Formula; Symmetry; Method; Remark; Mixing energy relative to CaTiO₃ and SrTiO₃ in the Imma structure [meV atom⁻¹]
SrCaTi₂O₆; #44; r2SCAN; doubtful: the cell and its end members may not have kept one structure; 9.968